At the r²SCAN level, Cu2CoIrS4 in Pm shows a V/N of 17.2 Å³/atom. At the r²SCAN level, the dipotassium ditungstate (010) surface in P2_1/c (20.6 Å film) shows a surface formation energy of 0.22 J m⁻². At the r2SCAN+SOC level, Au substituting for Hf (15-fold site) in Hf5Ge3 in P63/mcm (1 in 20) (remark: doubtful: it includes the strain energy of another functional's geometry) shows a ΔE_sub of 1.54 eV. At the HSE level, a (110) slab of Cs2Rh2NiS4 (about 8 Å thick (on the ordered crystal's own axes), with Te for the outermost S) (remark: doubtful) shows an E_vac − E_VBM of 3.79 eV. At the r²SCAN level, MgAlGaSnAs4 in I-4 shows a K_0 of 63 GPa. At the PET-OMat-S (machine-learned potential) level, PtAu5Ag4 in P4/mmm shows an elastic stiffness c44 of 35.81 GPa, a VRH Poisson's ratio of 0.404, a longitudinal sound velocity v_l (polycrystalline) of 3.174 km/s, a v_t (polycrystal) of 1.274 km/s and an elastic Debye temperature θ_D of 165.3 K. According to DD-RSH-CAM, the point defect Cd_{Bi} (site 1 of 2) in SrBi2O4 in C2/m (1 in 8) (remark: doubtful) has a calculated largest E_g near the Fermi energy of 3.180 eV. According to HSEsol, the (010) surface of Pd2B in Pnnm (7.6 Å film) has a workfunction of 4.63 eV.